## rhombohedral Sc4FeZnAlGa (space group #160)
GGA-PBEsol results
DOS within ~0.2 eV of E_F: 0.533 states/eV per atom